First-principles data

Task: estimate the RPBE at r²SCAN's lattice result for a Si_{Y}-N_{O} pair in cubic Y2O3 (q = 0, point group C1).
Answer: bond length N-Si (at the defect) 1.749 Å and mean distance from Si to 3 O neighbours (for the defect's Si) 1.738 Å